DFT results

GeHf3O8 (space group C2/m, No. 12)
functional: PET-MAD-S 1.6+D3(BJ) (machine-learned potential)
atomic volume: 12 Å³ per atom

Sr2ZrHfO6 (space group P4mm, No. 99)
functional: HSE06@PBE
computed lowest direct band-gap energy E_dir: 5.728 eV